Computed values

LAK on r²SCAN geometries run on amorphous In-Ga oxide (In:Ga = 1:1), O atom (of those within 4 Å) whose 1s level changes most at an O vacancy holding one H (charge -1; with two electrons trapped on metals) (remark: such values missed their lab check; a learned potential made the glass; some sites may ionize in a larger cell; some sites aren't minima in HSE06; some sites include a lasting rearrangement of the glass; most sites are probably less stable than at charge +1) finished: mean abs(C_Q) of ¹⁷O bonded to 3 In and 1 Ga (6 sites) = 2.49 MHz, mean abs(C_Q) of ¹⁷O bonded to 1 In and 2 Ga (8 sites) = 4.60 MHz
r²SCAN+rVV10 run on α-cristobalite SiO2(101) with 4.9 single silanols per nm², gain peak (mostly the C-O stretch of CO bonded to Ru; the higher in wavenumber of 2 such) in the infrared difference spectrum (after less before, reacting groups only, field normal to the surface, 20 cm-1 line width) of the step O-Ru(C5H5)(CO)2* + H2O → O-Ru(OH)(CO)2* + CpH (earlier: RuCpEt(CO)2 binds at O-H and loses Et as C2H6), 1.6 nm² cell (remark: such values missed their lab check in r2SCAN+rVV10; the product may have lower forms) finished: harmonic normal-mode frequency = 2140 1/cm
ωB97M-V//ωB97X-D3(BJ) run on gas-phase ion-pair formation e⁻ + YCl2(NMe2) → YCl(NMe2)⁺ + Cl⁻ + e⁻ (remark: not checked against measurements) finished: minimum energy thermochemically required for the reaction at 0 K = 7.57 eV
r2SCAN run on interstitial Co in amorphous Ta2O5, defect charge +2, energetically preferred site of each cell, arithmetic mean over cells (remark: a learned potential made the glass) finished: Bader charge on the Co atom = 1.41 e, total magnetization = 3 Bohr magnetons
rev-vdW-DF2 run on reaction Al(CH3)2Cl* → Al(CH3)2* + Cl* on Al-terminated RuAl(100) precovered with 2.5 (EtCp) per nm², simulation cell of 1.61 nm² in the surface plane (remark: the saddle has no imaginary mode on a rigid slab; the layer rearranges into a higher form than its reference, and a lower one may exist; the search may have missed a lower arrangement of the layer) finished: aluminum-chlorine distance in the activated complex (bond being broken) = 3.41 Å, Q_ads^TS (Bader, net) = -0.06 e, change in forward activation energy on including zero-point energy = -0.04 eV
DD-r²SCAN run on baddeleyite (zirconia), N(i) center, N↑ − N↓ equivalent to 0 μB at q = +1 and 1 μB at q = 0, higher-lying local minimum at q = +1 (remark: a lower electronic state was found; one charge is never the lowest (negative U); one vibration describes it poorly; from an extrapolated curve; such barriers missed their lab check, and real ones can be far lower) finished: electron capture barrier E_b (classical, CCD, initial charge state q = +1) = 0.19 eV
r²SCAN on HSE06 geometries run on tetragonal strontium titanate (I4/mcm, tetragonal), V(O)-Mg(Ti), charge +1, spin 1/2, on the O site with 4 Sr and 2 Ti at a mean 2.49 Å, about C1 symmetry, nucleus: Sr with 12 O at 2.63 to 2.93 Å, 2.89 Å from the atom with the most spin (remark: this charge is never the stable one; some of the distortion may be the host's own; the isotropic part lacks core polarization) finished: isotropic ⁸⁷Sr hyperfine coupling constant = 3.55 MHz, b(⁸⁷Sr) (hyperfine convention A∥ = a + 2b) = 0.18 MHz
B3LYP-D4/C-PCM run on reaction of H3PO4 with Ti(OH)F2–OTi(OH)3 (model compound for TiO2) that cleaves the Ti–O linkage in aqueous solution, with 3 extra explicit water molecules and 1 M etchant, route where the new group first attaches to the metal (remark: this method missed its lab check; the metal has fewer neighbors than in many solids, so may react far more easily than its film; the metal may hold too few waters; ωB97M-V's barriers on metals are below measured ones; forms with a further bridge, which can be much lower, were left out) finished: ΔG(lower → upper point) at T = 25 °C using the barrier-determining pair from ωB97M-V = 52.1 kJ/mol